Calculations on the MgPd₈(100) surface [No. 139] (slab thickness = 12.4 Å) with EAM (force field) yield a γ_surf of 1.75 J/m². With PET-MAD-S 1.6 (machine-learned potential), we obtain for the SrLa₄Ag₅(110) surface [No. 123] (slab thickness = 10.7 Å) (remark: doubtful: the cells may differ in a second way, such as a distortion that only some of them made, so their differences needn't come from the stated change) a γ_surf of 0.72 J/m². With PET-MAD-S 1.6 (machine-learned potential), we obtain for the Sr₃Au₂In₇(100) surface [No. 12] (slab thickness = 10.0 Å) a γ_surf of 0.63 J/m². With WC, we obtain for the (100) surface of Au2SnBi [Pmmn] (8.8 Å film) a γ_surf of 0.84 J/m². Calculations on the (010) surface of IrGaGe2 [Cmcm] (12.8 Å film) with r2SCAN yield a γ_surf of 0.89 J/m². With HSE06, we obtain for the Ti₃TaNb₂Ru₆(101̄0) surface [No. 164] (slab thickness = 11.4 Å) (remark: doubtful: it includes the strain energy of another functional's geometry) a γ_surf of 2.56 J/m². Calculations on the Pd₂Ni₂Zn₃(101̄1) surface [No. 166] (slab thickness = 3.5 Å) with HSE06 (remark: doubtful: it includes the strain energy of another functional's geometry) yield a γ_surf of 1.47 J/m². Calculations on the Y₃Cu₄Zn₂(010) surface [No. 12] (slab thickness = 8.5 Å) with HSEsol (remark: doubtful: it includes the strain energy of another functional's geometry) yield a γ_surf of 1.31 J/m². With r2SCAN, we obtain for the Ta₂Co₂AlSb(110) surface [No. 122] (slab thickness = 8.2 Å) a γ_surf of 2.49 J/m². With r2SCAN, we obtain for the LuBiO₃(112̄0) surface [No. 161] (slab thickness = 8.8 Å) a γ_surf of 1.12 J/m². Calculations on the (100) surface of TaNi5 [Cmmm] (5.4 Å film) with vdW-DF3-opt1 (remark: doubtful: it includes the strain energy of another functional's geometry) yield a γ_surf of 2.87 J/m². Calculations on the Sc₄ZrNi₅(101) surface [No. 123] (slab thickness = 6.1 Å) with r2SCAN yield a γ_surf of 1.89 J/m². With r2SCAN+D3(BJ)-ATM, we obtain for the Sr₂Cu₂ZnO₂S₂(100) surface [No. 139] (slab thickness = 4.0 Å) a γ_surf of 1.00 J/m². With HSE06, we obtain for the ThCuPO(101) surface [No. 129] (slab thickness = 10.5 Å) (remark: doubtful: it includes the strain energy of another functional's geometry) a γ_surf of 1.41 J/m². With r2SCAN+D3(BJ), we obtain for the ilmenite MgTiO₃(101̄1) surface (slab thickness = 12.5 Å) a γ_surf of 1.80 J/m². Calculations on the NaBaAgSnSe₄(100) surface [No. 82] (slab thickness = 11.1 Å) with N12-SX (remark: doubtful: it includes the strain energy of another functional's geometry) yield a γ_surf of 0.20 J/m². Calculations on the CaCu₄Zn₂(101) surface [No. 139] (slab thickness = 11.7 Å) with SOGGA (remark: doubtful: it includes the strain energy of another functional's geometry) yield a γ_surf of 1.49 J/m². Calculations on the Hf₄Se(100) surface [No. 122] (slab thickness = 8.2 Å) with MACE-MPA-0 (machine-learned potential) yield a γ_surf of 1.17 J/m². With PBEsol, we obtain for the (110) surface of Zr5Rh4Cu [P4/mmm] (9.3 Å film) a γ_surf of 1.67 J/m². Calculations on the Rh₃In(100) surface [No. 139] (slab thickness = 7.9 Å) with HSE06 (remark: doubtful: it includes the strain energy of another functional's geometry) yield a γ_surf of 2.02 J/m². Calculations on the Nb₂V₂CN₃(112̄0) surface [No. 156] (slab thickness = 4.3 Å) with r2SCAN+D3(BJ) (remark: doubtful: it includes the strain energy of another functional's geometry) yield a γ_surf of 3.23 J/m². Calculations on the ThIrSi₃(100) surface [No. 107] (slab thickness = 6.4 Å) with r2SCAN yield a γ_surf of 1.41 J/m². Calculations on the beta-MoB(100) surface (slab thickness = 4.7 Å) with AM05 (remark: doubtful: it includes the strain energy of another functional's geometry) yield a γ_surf of 4.22 J/m². Calculations on the (10-11) surface of Y2Se3 [R-3c] (8.8 Å film) with HSE06 yield a γ_surf of 0.29 J/m².